{"compound": "L12 Ag₃Au", "method": "r2SCAN", "remark": "doubtful: it includes the strain energy of another functional's geometry", "energy of mixing from Ag and Au in the Fm-3m structure [meV/atom]": -58.44}